Calculated properties

compound  method  energy per unit interface area [J/m2]
gold diantimonide contact on aluminum nitride (0001)  r2SCAN  2.05